Formula & System & Functional & Remark & Result \\
\hline
gas-phase reaction AlH(CH3)I → Al(CH3) + HI & - & ωB97M(2)//PBE0-D3(BJ) & the same calculation in ωB97M-V missed its lab check & reaction enthalpy at 298 K 258.2 kJ/mol \\
zinc-blende SiGe & germanium vacancy (VGe), an ordered alloy, charge -1, spin 1/2, about Cs symmetry, nucleus: Si with 3 Ge at 2.42 to 2.47 Å, 3.33 Å from the atom with the most spin & HSE06 & a lower, rearranged state exists; the state is in doubt; the ground state is unsure; the isotropic part lacks core polarization & principal ²⁹Si hyperfine value (smallest in size) -342 MHz; principal ²⁹Si hyperfine value (middle in size) -346 MHz; principal ²⁹Si hyperfine value (largest in size) -400 MHz \\